{"formula": "non-crystalline InGaZnO4", "case": "O atom (bonded to 4 Zn; 3.52 Å from the defect) at interstitial H (charge +1; as a hydroxyl; nearest metals Zn at 2.3 Å, Ga at 2.4 Å, Zn at 2.8 Å, In at 3.0 Å and Ga at 3.1 Å)", "xc": "LAK on r²SCAN geometries", "remark": "such values missed their lab check; a learned potential made the glass; the structure isn't a minimum in HSE06; includes a lasting rearrangement of the glass", "NQCC C_Q for ¹⁷O [MHz]": 2.96}